1. trigonal Al6As5Sb (P3m1), -0.5% biaxial strain in the (0001) plane: GGA-PBE electron effective mass m* 0.33 m0
2. orthorhombic K5Sr2P3 (Fmmm): GGA-PBE electron effective mass m* 0.18 m0
3. monoclinic HfZrO4 (P2_1/m): GGA-PBE electron effective mass m* 0.90 m0
4. KLaZrTiO6 (P2/m): r2SCAN meta-GGA (remark: doubtful) electron effective mass m* 0.74 m0
5. trigonal GaAlBN3 (P3m1), at 12 GPa: LAK electron effective mass m* 0.41 m0
6. trigonal Ba2GeTe3 (P-3m1): GGA-PBE electron effective mass m* 0.24 m0
7. tetragonal LiBeAs (P4/nmm), -1% uniaxial strain along [100]: GGA-PBE electron effective mass m* 0.30 m0
8. hexagonal BN, +0.8% uniaxial strain along [1-100]: r2SCAN meta-GGA electron effective mass m* 0.54 m0
9. monoclinic Ga2Al3P3As2 (Cm), -4.5% biaxial strain in the (100) plane: GGA-PBE electron effective mass m* 0.35 m0
10. B1 MgO, +2.4% biaxial strain in the (001) plane: PBEsol+D3(BJ) electron effective mass m* 0.34 m0
11. B3PAsSb (P3m1): GGA-PBE electron effective mass m* 0.33 m0
12. rhombohedral LuAl3O6 (R3), +1.6% uniaxial strain along [1-100]: GGA-PBE electron effective mass m* 0.37 m0